DFT results

Compound & Space group & System & Theory & Result \\
\hline
Ti2Cd & I4/mmm & on the lattice of Ti2Ir & r2SCAN meta-GGA & lowest optical-branch frequency at the BZ center (negative for an imaginary mode) 216.7 cm-1 \\
TiGe & Pnma & at the lattice parameters of ZrGe & DFT (PBEsol) & lowest optical-branch frequency at the BZ center (negative for an imaginary mode) 78.06 cm-1 \\
CdZrZn$_2$ & P4/mmm & - & r2SCAN meta-GGA & lowest optical-branch frequency at the BZ center (negative for an imaginary mode) 89.24 cm-1 \\
InAl$_2$NP$_2$ & I$\bar{4}$m2 & strained +0.75% in shear between [100] and [001] & DFT (PBEsol) & lowest optical-branch frequency at the BZ center (negative for an imaginary mode) 79.43 cm-1; average lattice thermal conductivity at 300 K 12.85 W m-1 K-1; κ$_L$ (⊥ c, 300 K) 15.97 W m-1 K-1; directionally averaged lattice thermal conductivity at 300 K without isotope scattering 12.86 W m-1 K-1 \\
BaHBrCl & Pm & under 1 GPa pressure & SevenNet-l3i5 (machine-learned potential) & lowest optical-branch frequency at the BZ center (negative for an imaginary mode) 40.48 cm-1 \\
La$_2$NiP$_2$ & I4/mmm & (100) biaxial strain, ε = +1.5% & DFT (PBEsol) & lowest optical-branch frequency at the BZ center (negative for an imaginary mode) 57.52 cm-1 \\
Ga$_3$AlSbAs$_3$ & Pm & - & MACE-MPA-0 (machine-learned potential) & lowest optical-branch frequency at the BZ center (negative for an imaginary mode) 50.79 cm-1 \\
HfMoSn & I4mm & - & PET-OMat-S (machine-learned potential) & lowest optical-branch frequency at the BZ center (negative for an imaginary mode) 143.3 cm-1 \\
Pt$_2$CoAl$_3$ & P4/mmm & - & PET-OMAD-S (machine-learned potential) & lowest optical-branch frequency at the BZ center (negative for an imaginary mode) 56.32 cm-1 \\
CaMgSF$_2$ & P4mm & - & DFT (PBEsol) & lowest optical-branch frequency at the BZ center (negative for an imaginary mode) 126.5 cm-1; κ$_L$ (⊥ c, 300 K) 7.128 W m-1 K-1; ⟨ε$_∞$⟩ 3.378; mean long-wavelength refractive index 1.838; birefringence n$_∥$ − n$_⊥$ relative to the optic axis -0.157 \\
Na$_3$ZnF$_6$ & C2/m & - & PET-MAD-S 1.6 (machine-learned potential) & lowest optical-branch frequency at the BZ center (negative for an imaginary mode) 72.44 cm-1 \\
δ′-NbN & P63/mmc & -0.8% uniaxial strain along [0001] & SevenNet-l3i5 (machine-learned potential) & lowest optical-branch frequency at the BZ center (negative for an imaginary mode) 153.8 cm-1 \\